r2SCAN gives orthorhombic Cs3ErAs2 (Ibam, #72) a calculated density of 4.60 g/cm^3 and an energy relative to competing phases of -5 meV/atom.

r2SCAN gives Y2NiSi3Se (Cmcm) a calculated density of 5.09 g/cm^3, an atomisation energy per atom of 5.22 eV atom⁻¹ and a DOS(EF) of 0.359 per eV per atom.